[PBE+U] BaSrTi₂O₆ (BST 50/50) (space group R3m), Bi_Ti (site 2 of 2), substituted fraction x = 1/8 (remark: doubtful): net spin moment of the cell = 0.407 μB, largest spin moment on one atom = 0.053 μB
[r2SCAN meta-GGA] Ba3 O9 Sn2 Zr1 (space group P3̄m1), V_Sn⁰, simulation box of 45 atoms: net spin moment of the cell = 4 μB, largest spin moment on one atom = 0.576 μB
[DFT-LDA] Hf1 O4 Zr1 (space group I4̄m2), V_Zr⁰, simulation box of 30 atoms: net spin moment of the cell = 4 μB, largest spin moment on one atom = 0.585 μB
[DFT (PBE)] Ga4 Ge1 S8 (space group C2/m), As_S (next to 2 Ga and 1 Ge), substituted fraction x = 1/24: net spin moment of the cell = 1 μB, largest spin moment on one atom = 0.288 μB
[rSCAN] Bi1 Na3 Se4 (space group I4̄3m), V_Bi⁰, simulation box of 32 atoms (remark: doubtful): net spin moment of the cell = 0.000 μB, largest spin moment on one atom = 0.000 μB
[revPBE+D3(BJ)] MgZn3O4 (space group P-4m2), P substituting for O (next to 4 Zn), 1 in 16 (remark: doubtful): net spin moment of the cell = 0.333 μB, largest spin moment on one atom = 0.158 μB
[DFT (PBE)] YGa2N3 (space group P3m1), neutral N interstitial, 24-atom cell: net spin moment of the cell = 0.917 μB, largest spin moment on one atom = 0.243 μB
[DFT (PBEsol)] K2Se3 (space group Cc), As substituting for Se (5-fold site), 1 in 18: net spin moment of the cell = 1 μB, largest spin moment on one atom = 0.235 μB
[revPBE+D3(BJ)] Al5 As2 P3 (space group R3m), Sn_As (site 1 of 2), substituted fraction x = 1/6 (remark: doubtful: the moment doesn't fit the electron count, so bands are partly filled on this k-mesh): net spin moment of the cell = 0.555 μB, largest spin moment on one atom = 0.218 μB
[PBE+D3(BJ)] Ga4 S1 Se3 (space group P3m1), Hg_Ga (site 1 of 4), substituted fraction x = 1/16 (remark: doubtful: the moment doesn't fit the electron count, so bands are partly filled on this k-mesh): net spin moment of the cell = 0.552 μB, largest spin moment on one atom = 0.026 μB
[r2SCAN meta-GGA] LaCuOSe (lanthanum copper oxyselenide) (space group P4/nmm), Cu_Se⁰, simulation box of 32 atoms: net spin moment of the cell = 1 μB, largest spin moment on one atom = 0.070 μB
[rVV10] BN (boron nitride) (space group P6̄m2), C_N (site 1 of 2), dopant: C, 5.56%: net spin moment of the cell = 1 μB, largest spin moment on one atom = 0.209 μB
[DFT-LDA] Mo1 S4 W1 (space group R3m), V_W⁰, simulation box of 24 atoms: net spin moment of the cell = 0.000 μB, largest spin moment on one atom = 0.000 μB
[PBE+D3(BJ)] O4 Pb3 Zn1 (space group P4mm), In_Pb (site 3 of 3), dopant: In, 16.7%: net spin moment of the cell = 1 μB, largest spin moment on one atom = 0.262 μB
[r²SCAN+rVV10] SiO2 (space group I4/mcm), neutral Si vacancy, 24-atom cell: net spin moment of the cell = 4 μB, largest spin moment on one atom = 0.796 μB
[r²SCAN+rVV10] As1 O4 P1 (space group Pnma), Si_P, substituted fraction x = 1/8: net spin moment of the cell = 1 μB, largest spin moment on one atom = 0.603 μB
[DFT (PBEsol)] Sc2 Se1 Te2, V_Se⁰ in a sheet, simulation box of 35 atoms (remark: doubtful: the moment doesn't fit the electron count, so bands are partly filled on this k-mesh): net spin moment of the cell = 0.500 μB, largest spin moment on one atom = 0.085 μB
[DFT-LDA] Br6 Sc1 V1 (space group P3̄1m), Ti_Sc, substituted fraction x = 1/6: net spin moment of the cell = 12.75 μB, largest spin moment on one atom = 1.856 μB
[DFT (PBE)] ZnS (zinc(II) sulfide) (space group Cm), V_Zn⁰ (site 1 of 5), simulation box of 30 atoms (remark: doubtful): net spin moment of the cell = 0.140 μB, largest spin moment on one atom = 0.029 μB
[r²SCAN+rVV10] gamma-silver monoiodide, Mn_Ag, substituted fraction x = 1/16 (remark: doubtful: the moment doesn't fit the electron count, so bands are partly filled on this k-mesh): net spin moment of the cell = 4.25 μB, largest spin moment on one atom = 4.011 μB
[DFT (PBEsol)] SrLaGaO4 (space group Imm2), neutral Sr vacancy, under -1.5% of biaxial strain in the (100) plane, 35-atom cell (remark: doubtful: the moment doesn't fit the electron count, so bands are partly filled on this k-mesh): net spin moment of the cell = 0.788 μB, largest spin moment on one atom = 0.098 μB
[DFT-LDA] FeSi-type osmium monosilicide (space group P2₁3), Co_Os, dopant: Co, 25% (remark: doubtful: the moment doesn't fit the electron count, so bands are partly filled on this k-mesh): net spin moment of the cell = 0.842 μB, largest spin moment on one atom = 0.469 μB
[PBE+D4] Al1 In1 Sb2 (space group R3m), V_Sb⁰ (next to 1 Al and 3 In), simulation box of 28 atoms (remark: doubtful): net spin moment of the cell = 0.002 μB, largest spin moment on one atom = 0.000 μB
[PBEsol+U] Cl2 O16 Pb6 Ti3 Zr3 (space group Cm), middle dopant–dopant configuration: net spin moment of the cell = 2 μB, largest spin moment on one atom = 0.569 μB